O8 S2 Sn1 in C2/m, no. 12
functional: r2SCAN+rVV10
enthalpy of formation: -1.45 eV atom⁻¹
lab value: O8 S2 Sn1 (phase not stated): formation enthalpy -389.4 kcal/mol (298 K)

Mg2 Pt3 Sc2 in R$\bar{3}$m, no. 166
functional: DFT-r2SCAN
enthalpy of formation: -1.08 eV atom⁻¹

Cu1 S1 in P6$_{3}$mc, no. 186
functional: DFT-r2SCAN
enthalpy of formation: -0.28 eV atom⁻¹
lab value: Cu1 S1 (hexagonal, P63/mmc): formation enthalpy -53 kJ/mol

Mo2 Nb1 Se2 Te4 in P3m1, no. 156
functional: rev-vdW-DF2
enthalpy of formation: -0.40 eV atom⁻¹

In1 Sc1 Te2 in P$\bar{3}$m1, no. 164
functional: PET-MAD-S 1.6 (machine-learned potential)
enthalpy of formation: -0.99 eV atom⁻¹

VNb2CN2 in P-3m1
functional: DFT-r2SCAN
remark: doubtful: a missing or small moment may come from starting with too little spin, or none
enthalpy of formation: -0.99 eV atom⁻¹

Al1 Ni7 in I4/mmm, no. 139
functional: MS0
remark: doubtful: it includes the strain energy of another functional's geometry
enthalpy of formation: -0.23 eV atom⁻¹

Ag1 Cs2 F6 K1 in Fm$\bar{3}$m, no. 225
functional: MS-B86bl
enthalpy of formation: -1.98 eV atom⁻¹

Ca3 Ge6 Mg1 in Pm, no. 6
functional: DFT-r2SCAN
enthalpy of formation: -0.28 eV atom⁻¹

S1 Se2 Te3 Zr3 in P3m1, no. 156
functional: rev-vdW-DF2
enthalpy of formation: -1.19 eV atom⁻¹

Au2Si in Fm-3m
functional: PET-OMat-S (machine-learned potential)
enthalpy of formation: -0.01 eV atom⁻¹

Co1 Cu1 Nb4 Ru2 in Amm2, no. 38
functional: DFT-PBEsol
enthalpy of formation: -0.08 eV atom⁻¹

Hg2 Mg1 Te4 Zn1 in R3m, no. 160
functional: DFT-r2SCAN
enthalpy of formation: -0.48 eV atom⁻¹

GdFeO3-type SrRuO$_{3}$
functional: vdW-DF-cx
remark: doubtful: it includes the strain energy of another functional's geometry
enthalpy of formation: -1.98 eV atom⁻¹

Cd1 Pb1 Se2 in C2/m, no. 12
functional: DFT-PBEsol
enthalpy of formation: -0.49 eV atom⁻¹

Cd4 Se1 Sn1 Te4 in I4/mmm, no. 139
functional: DFT-r2SCAN
enthalpy of formation: -0.41 eV atom⁻¹

Pb1 Pt6 Ta1 in Amm2, no. 38
functional: DFT-HSE06
remark: doubtful: it includes the strain energy of another functional's geometry
enthalpy of formation: -0.53 eV atom⁻¹

Am1 Cl3 in P6$_{3}$/m, no. 176
functional: MS-PBEl
enthalpy of formation: -1.91 eV atom⁻¹
lab value: formation enthalpy -977.8 kJ/mol (298.15 K)

Br5 Cs2 Na3 in C2/m, no. 12
functional: SCAN
remark: doubtful: it includes the strain energy of another functional's geometry
enthalpy of formation: -1.96 eV atom⁻¹

Ni6 Sn1 Sr2 in C2/m, no. 12
functional: DFT-HSE06
enthalpy of formation: 0.04 eV atom⁻¹

Al3 Ni2 Ru1 in P$\bar{3}$m1, no. 164
functional: DFT-HSE06
enthalpy of formation: -0.76 eV atom⁻¹

As2 Cu2 Ga1 Hf2 Si1 in P$\bar{4}$m2, no. 115
functional: DFT-PBEsol
enthalpy of formation: -0.56 eV atom⁻¹

As1 La2 Te1 in Cmme, no. 67
functional: DFT-r2SCAN
enthalpy of formation: -1.88 eV atom⁻¹

Pd5InSb in P4/mmm
functional: DFT-PBEsol
enthalpy of formation: -0.48 eV atom⁻¹

C1 Nb5 Sn3 in P6$_{3}$/mcm, no. 193
functional: MS0
remark: doubtful: it includes the strain energy of another functional's geometry
enthalpy of formation: -0.32 eV atom⁻¹

Ba1 Bi2 O6 Zr1 in R3, no. 146
functional: DFT-PBEsol
enthalpy of formation: -2.25 eV atom⁻¹

Al1 Sb1 Se1 Zn1 in R3m, no. 160
functional: DFT-r2SCAN
enthalpy of formation: -0.53 eV atom⁻¹

Co4 Fe3 in R3, no. 146
functional: DFT-r2SCAN
enthalpy of formation: 0.00 eV atom⁻¹

SrLaLiSTe2 in Cmcm
functional: DFT-HSE06
remark: doubtful: it includes the strain energy of another functional's geometry
enthalpy of formation: -1.82 eV atom⁻¹

Co2 Cu5 Ni5 in C2/m, no. 12
functional: SevenNet-0 (machine-learned potential)
enthalpy of formation: 0.06 eV atom⁻¹

TiPt in R-3m
functional: WC
remark: doubtful: it includes the strain energy of another functional's geometry
enthalpy of formation: -0.57 eV atom⁻¹

O12 Ta1 Ti5 in C2/m, no. 12
functional: DFT-r2SCAN
enthalpy of formation: -3.31 eV atom⁻¹